ordered Si₀.₅Ge₂.₅Sb₄ in Pm by r²SCAN+rVV10 (remark: doubtful: it includes the strain energy of another functional's geometry) → enthalpy of formation 0.31 eV atom⁻¹
Na₄SrSe₂I₂ in P4/mmm by PET-OMat-S (machine-learned potential) → enthalpy of formation -1.29 eV atom⁻¹
Li₂LaSn in Fm3̄m by r2SCAN → enthalpy of formation -0.55 eV atom⁻¹
Sb2AsClI2 in Pmc21 by r²SCAN+D3(BJ)-ATM (remark: doubtful: it includes the strain energy of another functional's geometry) → enthalpy of formation -0.41 eV atom⁻¹
NaCl-type zirconium monosulfide by r2SCAN → enthalpy of formation -1.59 eV atom⁻¹
cubic lead hafnate in Pm3̄m by PBE → enthalpy of formation -2.47 eV atom⁻¹
A15 niobium-germanium by PBEsol → enthalpy of formation -0.34 eV atom⁻¹
Ba₃ZrSn₂O₉ in P4/mmm by PW91 (remark: doubtful: it includes the strain energy of another functional's geometry) → enthalpy of formation -2.65 eV atom⁻¹
Ge₃C in P4̄m2 by LDA → enthalpy of formation 0.54 eV atom⁻¹
Ge₇C in Amm2 by MACE-MPA-0 (machine-learned potential) → enthalpy of formation 0.28 eV atom⁻¹
ZrTi₂PdSi₄ in Pmmm by PBE (remark: doubtful: it includes the strain energy of another functional's geometry) → enthalpy of formation -0.45 eV atom⁻¹
Ba₄HfZr₃O₁₂ in Im3̄m by r²SCAN+rVV10 (remark: doubtful: it includes the strain energy of another functional's geometry) → enthalpy of formation -3.71 eV atom⁻¹
In3AlP2As2 in R3m by PBE → enthalpy of formation -0.30 eV atom⁻¹
Pb2HgS2Se in P3m1 by PET-MAD-S 1.6 (machine-learned potential) → enthalpy of formation -0.49 eV atom⁻¹
ZnNiB in Pmn2₁ by PBEsol → enthalpy of formation 0.01 eV atom⁻¹
Ni₈In₂Se in P4/mmm by LDA → enthalpy of formation -0.13 eV atom⁻¹
HfZrCrN₃ in P3m1 by MACE-MPA-0 (machine-learned potential) → enthalpy of formation -1.32 eV atom⁻¹
LiSbHf₂O₆ in I4̄2m by MACE-MPA-0 (machine-learned potential) → enthalpy of formation -2.70 eV atom⁻¹
CSi₄ in Cm by SevenNet-0 (machine-learned potential) → enthalpy of formation 0.18 eV atom⁻¹
ordered Si₂.₅Ge₀.₅C₂ in R3m by rVV10 → enthalpy of formation -0.01 eV atom⁻¹
TaMoRu₃Co₃ in Pm by PBE → enthalpy of formation -0.12 eV atom⁻¹
PdAuSn8 in C222 by WC → enthalpy of formation -0.20 eV atom⁻¹
BiTaS₄ in P6̄m2 by LDA (remark: doubtful: it includes the strain energy of another functional's geometry) → enthalpy of formation -0.51 eV atom⁻¹
AgBiO2 in P63/mmc by MACE-MPA-0 (machine-learned potential) → enthalpy of formation -0.91 eV atom⁻¹
Sn₃Si₂GeO₁₂ in P1 by PBE+D3 (remark: doubtful: it includes the strain energy of another functional's geometry) → enthalpy of formation -1.85 eV atom⁻¹
cubic perovskite potassium lead tribromide by PBEsol → enthalpy of formation -1.29 eV atom⁻¹
HgZn₇S₆Se₂ in Cm by r2SCAN (remark: doubtful: it includes the strain energy of another functional's geometry) → enthalpy of formation -0.84 eV atom⁻¹
Sr₂PbNbO₆ in Fm3̄m by PBEsol → enthalpy of formation -2.36 eV atom⁻¹
Hf₂Zr₃CN₄ in R3̄m by PBEsol → enthalpy of formation -1.81 eV atom⁻¹
RuAl₂ in Pmmn by MS2 (remark: doubtful: it includes the strain energy of another functional's geometry) → enthalpy of formation -0.24 eV atom⁻¹
ZnGePSb in Pmm2 by revPBE (remark: doubtful: it includes the strain energy of another functional's geometry) → enthalpy of formation 0.03 eV atom⁻¹
PtCo₂NiSi₈ in R3m by PBEsol (remark: doubtful: it includes the strain energy of another functional's geometry) → enthalpy of formation -0.52 eV atom⁻¹